CrCl3·6H2O (C2/c): theory against experiment

Density. Calculations give 1.96 g/cm³ with r²SCAN+U+rVV10. Measurements give 1.835 g/cm³ (bright green isomer, (Cr(H2O)4Cl2)Cl.2H2O, 298 K) and 1.836 g/cm³ ([Cr(H2O)4Cl2]Cl·2H2O isomer).

Formation energy. Calculations give -1.19 eV/atom with r²SCAN+U+rVV10. Measurements give -2430 kJ/mol for CrCl3(H2O)6, or -1.145 eV/atom (formation enthalpy, [Cr(H2O)4Cl2]Cl·2H2O isomer, 298 K).